Calculated properties

According to PBEsol ΔSCF on r²SCAN+rVV10 geometries, a Si atom (bonded to 3 O and C) of intact adsorbed SiPh(OMe)3 on dried a-SiO2 with strained, exposed Si atoms and 1.4 free OH groups per nm² (surface concentration Γ = 0.69 nm⁻²) (remark: not checked against measurements; one small patch, and a learned potential made the glass; the surface is metastable, as it has a lower form; at best metastable, as a reacted form is lower) has a ΔEB(Si 2p3/2) relative to Si bonded to 3 O and C in the free SiPh(OMe)3 molecule of 1.39 eV. At the r²SCAN+rVV10 level, a shorted capacitor of polar (Pca21) Hf0.5Zr0.5O2 (111) between Ru(0001) electrodes (6 cation planes thick, ordered alloy, hcp Ru strained to fit the film, abrupt single-domain model, polarization counted from cubic fluorite, with V in place of all the outermost cations and 1/2 O added for each outermost cation at its top interface, polarized away from the top interface, planes counted from the interface that the polarization points away from) (remark: not checked against measurements) shows a DOS(EF) of cation plane 1 of 1.5 per eV per cation, a DOS(EF) of cation plane 2 of 0.014 per eV per cation, a DOS(EF) of cation plane 3 of 0.00064 per eV per cation, a DOS(EF) of cation plane 4 of 0.00032 per eV per cation, a DOS(EF) of cation plane 5 of 0.0055 per eV per cation and a DOS(EF) of cation plane 6 of 0.11 per eV per cation. At the r²SCAN level, a Ga atom (bonded to 4 O; 3.76 Å from the defect) at an O vacancy (charge +2; the missing O was bonded to 1 Ga and 3 Zn; nearest metals Zn at 2.2 Å, Zn at 2.4 Å, Zn at 2.8 Å, Ga at 2.9 Å and Ga at 3.1 Å) in amorphous gallium-zinc oxide (1:5 Ga:Zn) (remark: such values missed their lab check; a learned potential made the glass; includes a lasting rearrangement of the glass) shows a gallium-71 quadrupolar coupling C_Q of 18.6 MHz and a η (EFG) of 0.88. According to ωB97M-V/SMD//B3LYP-D4, aqueous hydrolytic cleavage of the Si–Si bond of SiH3–SiH3 by water, a molecular cluster model of silicon (extra explicit H2O: 6, medium: pure water, mechanism: associative) (remark: this method missed its lab check) has a ΔGRC relative to isolated reactants (T = 25 °C) of 24.4 kJ/mol, a relative Gibbs free energy of TS1 (Si-O bond forming and 2 H transfers, 25 °C, separated reactants set to zero) of 114.0 kJ/mol, a ΔG of the first intermediate (adduct) vs. separated reactants at 25 °C of 107.4 kJ/mol, a ΔG_TS2 (Si-Si breaking, T = 25 °C, relative to the free reactants) of 120.1 kJ/mol, a relative free energy of the bond-cleaved second intermediate bearing a new group on its center (25 °C, sum of isolated reactants set to zero) of 103.5 kJ/mol and a free energy of the third activated complex (H transfer) relative to the sum of the individual reactant free energies at 25 °C of 103.6 kJ/mol. According to a mean-field microkinetic model on rev-vdW-DF2 (worse than guessing on published processes), thermal ALD of NiAl on Al-terminated NiAl(100) from Ni(CH2CHCH2)Cp, then Al(CH3)3, then H2 (doses: 10 Pa for 2 s then 100 Pa for 10 s then 100 Pa for 10 s, with 5 s purges) (remark: this model missed its lab check; growth from the precursor alone may be false; the precursor already loosens a ligand as it lands; the model has no sink for the precursor's carbon, so any that stays limits growth; saturation is unsure, as dense layers rebuild the surface; no growth of NiAl, with solid C favoured; that may be false, as this functional puts deposition too far uphill; not yet steady) has a net number of Al atoms deposited per unit area per cycle at 200 °C of 0.014 atoms/nm² and a net number of Ni atoms deposited per unit area per cycle at 200 °C of 0.014 atoms/nm². According to r²SCAN, a Ga atom (bonded to 4 O; 1.83 Å from the defect) at an O vacancy with one H 2.5 Å away (charge +1; as H on metal; the missing O was bonded to 3 Ga; the metals nearest to the vacant site are Ga at 1.8 Å, Ga at 2.2 Å, Ga at 2.3 Å, Zn at 2.8 Å and Ga at 3.1 Å) in amorphous InGaZnO_x (In/Ga/Zn molar ratio 1/4/1) (remark: not checked against measurements; a learned potential made the glass; without the cell's charged background, about 0.2 eV higher per unit of positive charge; with the core hole its sign may differ) has an initial-state contribution to the Ga 1s binding energy shift from the average over Ga atoms in the defect-free film of 0.17 eV and an initial-state Ga 1s core-level binding energy shift relative to the same atom in the defect-free structure of 0.37 eV. At the HSE level, a Ca substitutional on Hf adjacent to a W substitutional on Hf (Ca_{Hf}–W_{Hf}) in monoclinic HfO2 (charge -2, spin 1, about C1 symmetry, nucleus: Hf with 7 O at 2.05 to 2.23 Å, 3.41 Å from the atom with the most spin) (remark: hardly checked against measurements for such a metal; the isotropic part lacks core polarization) shows a ¹⁷⁷Hf Fermi contact hyperfine interaction of 4.79 MHz and a ¹⁷⁷Hf anisotropic hyperfine parameter b (A∥ = a + 2b) of 0.16 MHz. At the PBEsol on HSE06 geometries level, a Cl substitutional on O adjacent to a Ga substitutional on Zr (Cl_{O}–Ga_{Zr}) in monoclinic O2Zr (space group P21/c) (charge -1, spin 1/2, on the O site with 3 Zr at a mean 2.09 Å, about C1 symmetry, nucleus: Zr with 6 O at 2.12 to 2.29 Å and 1 Cl at 2.51 Å, with the most spin) (remark: hardly checked against measurements for such a metal; this charge is never the stable one; the orbital term is left out, and may be large; the isotropic part lacks core polarization) shows a ⁹¹Zr anisotropic hyperfine coupling constant b (A∥ = a + 2b) of -9.14 MHz. According to r²SCAN, one hydrogen atom introduced into the amorphous W4N structure (lowest-energy site, averaged over cells) (remark: a learned potential made the glass) has a distance from H to the nearest host atom of 1.88 angstrom and a coordination of H of 3. At the PBE0-D3(BJ) on r²SCAN+rVV10 geometries level, the reaction Si-O + NH3 → Si-NH2 + H-O of one molecule with one Si-O bond in amorphous phase of TiSi2O6 (one typical bond, r(Si–O) = 1.6 Å, CN(attacked Si) = 4 O, CN(leaving O) = 1 Si + 2 Ti, θ at O = 100°, 151° relative to the bond) (remark: barely checked against measurements; a learned potential made the glass; other bonds change too; probably about 0.2 eV too low, to judge by coupled cluster on molecules; the search is unsure in glasses with a metal; includes the molecule's move from another atom, where it may react more easily; the attacked bond doesn't fully break) shows a ΔE‡ relative to the molecule's lowest minimum beside the bond of 2.25 eV. According to r²SCAN+rVV10, a shorted capacitor of polar (Pca21) Hf0.5Zr0.5O2 (001) between HfN(001) electrodes (8 cation planes thick, ordered alloy, rock-salt HfN strained to fit the film, abrupt single-domain model, polarization counted from cubic fluorite) (remark: not checked against measurements; the film became distorted at an interface) has an out-of-plane polarization at the film center normalized to the bulk value of 83 %. At the r²SCAN+rVV10 level, a single Zr adatom at an A step (with a square microfacet) of Ru(0001) (remark: this method missed its lab check on metal adatoms; the slab's magnetism may be an artefact) shows a ΔE_ads at the bottom of the step, from the free atom (negative for exothermic adsorption) of -8.011 eV. At the r²SCAN level, an In atom (bonded to 6 O; to 5 O without the defect; 2.77 Å from the defect) at interstitial H (charge +1; as a hydroxyl; nearest metals In at 2.7 Å, In at 2.8 Å, In at 3.0 Å, Ga at 3.2 Å and Ga at 3.3 Å) in low-density a-InGaZnO4 model with ρ = 5.53 g·cm⁻³ (remark: such values missed their lab check, which had only other elements; a learned potential made the glass; includes a lasting rearrangement of the glass) shows a ¹¹⁵In C_Q of -196 MHz and a η (EFG) of 0.62. At the transition-state theory with Eckart tunneling on ωB97M-V//ωB97X-D3(BJ) level, the gas-phase protonolysis AlH(CH3)2 + (CH3)3CNH2 → AlH((CH3)3CNH)(CH3) + CH4 (remark: this method missed its lab check on rates) shows a log₁₀ of the second-order rate constant (cm³ molecule⁻¹ s⁻¹) in the infinite-pressure limit at 100 °C of -17.3, a log₁₀ of the second-order rate constant (cm³ molecule⁻¹ s⁻¹) in the infinite-pressure limit at 200 °C of -16.9, a log₁₀ of the second-order rate constant (cm³ molecule⁻¹ s⁻¹) in the infinite-pressure limit at 300 °C of -16.7 and a log₁₀ of the second-order rate constant (cm³ molecule⁻¹ s⁻¹) in the infinite-pressure limit at 400 °C of -16.4. At the ωB97M-V/SMD//B3LYP-D4 with 12 explicit outer waters level, [Hf(C6H5O)(OH)5]2- (solvent: water) (octahedral, singlet, ligand bound by 1 phenolic O; ligand, in any protonation state: phenolate) shows a sum of IAO charges on the outer-shell water molecules of -0.79 e. According to RPBE//r²SCAN+rVV10, the reaction AsH3(g) + CH3* → AsH2* + CH4(g) (exchange with a surface group; the molecule's H atom bonds to the surface group's C atom, and the rest of the molecule stays on the surface) at a surface Ga atom on otherwise clean GaAs(110) (a neighbouring As bears H, 1.35 nm² cell) (remark: not checked against measurements) has a ΔE‡ (from the adsorbed state) of 1.10 eV, a transition state energy with respect to the isolated reactants of 1.08 eV and a reverse activation barrier measured from the adsorbed final state of 1.75 eV. At the rev-vdW-DF2 level, Al(CH3CH(CH2)CH3)2F adsorbed on Al-terminated Ni2Al3(10-11) (remark: this method missed its lab check on binding energies) shows a harmonic-oscillator adsorption free energy at 10 Pa, 200 °C of -0.72 eV, a harmonic-oscillator adsorption free energy at 10 Pa, 300 °C of -0.42 eV and a harmonic-oscillator adsorption free energy at 10 Pa, 400 °C of -0.13 eV. According to ωB97M-V/SMD//B3LYP-D4, splitting of Si(CH3)(OH)2–OSiH3 (a cluster mimicking low-k organosilica) at the Si–O bond by F⁻ in water (4 additional explicit H₂O, etchant at 1 mol L⁻¹, associative reaction path) (remark: this method missed its lab check) has a ΔG‡ at 25 °C (maximum rise in G from the reactants or any prior minimum) of 61.0 kJ/mol, a log10(k_Eyring/s⁻¹) per bond at 25 °C with 1 mol/L etchant of 2.1 and a base-10 logarithm of the second-order rate constant per bond in L/(mol·s) from the Eyring equation at 25 °C and infinite dilution of 2.1. At the r²SCAN with HSE06 band edges level, P in an interstitial position (P_{i}) in rhombohedral AlLaO3 (under the most favourable growth conditions for the dopant, Δμ_P = -0.06 eV relative to the elemental phase) (remark: a lower state may be missing; not checked against measurements) shows an E_form at the VBM (q = +3) of -1.24 eV, an E_form at the VBM (q = +2) of 1.96 eV, an E_form at the VBM (q = +1) of 4.79 eV, an E_form at the VBM (q = 0) of 9.13 eV, an E_form at the VBM (q = -1) of 12.18 eV and a defect formation energy with EF halfway between the VBM and CBM of 6.73 eV. At the ωB97M-V//r²SCAN+rVV10 level, the reaction Sc(SCH3)* + F* + CH3SH(g) → Sc(SCH3)2* + HF(g) at a top Sc atom (originally bonded to 5 F) on ScF3(100) at its fivefold site (periodic surface cell, 1.62 nm² in area) (remark: not checked against measurements; a state may be metastable; includes a rearrangement of the surface) shows a ΔE_rxn for the ligand-uptake step of 0.82 eV. According to r²SCAN+rVV10, a free-standing (011) film of 8 cation layers cut from monoclinic (P21/c) Hf0.5Zr0.5O2 (Hf and Zr in alternate planes, with 1 × (O replaced by 2 Cl) on each face per 38 Å² cell) (remark: not checked against measurements) has a relative change in interlayer spacing from the bulk value for cation layers 1 and 2 (layer 1 at the face with the higher vacuum level) of -4.1 %, a relative change in interlayer spacing from the bulk value for cation layers 2 and 3 (layer 1 at the face with the higher vacuum level) of 0.9 %, a relative change in interlayer spacing from the bulk value for cation layers 3 and 4 (layer 1 at the face with the higher vacuum level) of -0.5 %, a relative change in interlayer spacing from the bulk value for cation layers 4 and 5 (layer 1 at the face with the higher vacuum level) of 0.8 %, a relative change in interlayer spacing from the bulk value for cation layers 5 and 6 (layer 1 at the face with the higher vacuum level) of -0.3 % and a relative change in interlayer spacing from the bulk value for cation layers 6 and 7 (layer 1 at the face with the higher vacuum level) of 0.7 %. According to HSE06 on r²SCAN+rVV10 geometries, B1-phase GaN with Be occupying 8.33% and Si occupying 8.33% of cation sites (relaxed lattice parameters and positions (zero stress), one Ga40Be4Si4N48 SQS, no configurational averaging) (remark: this method missed its lab check) has a calculated bandgap (counting any defect levels) of 2.3 eV. At the HSE level, Nb on Sn's site next to Zn on Sn's site in rutile SnO2 (space group P42/mnm) (charge 0, spin 1/2, about Cs symmetry, nucleus: Sn with 6 O at 2.04 to 2.09 Å, 4.82 Å from the atom with the most spin, mean of 2 alike) shows a Voronoi spin population of the atom of 0.000 electrons. At the ωB97X-D3(BJ) level, the gas-phase protolysis Ru(MeCp)2 + CH3OH → Ru(CH3O)(MeCp) + MeCpH (MeCpH: 1-methylcyclopentadiene) shows a ΔS‡(298 K, 1 bar) relative to separated reactants on the singlet surface of -153.1 J/(mol K) and a ZPE correction to the singlet barrier height measured from the isolated reactants of -10.6 kJ/mol.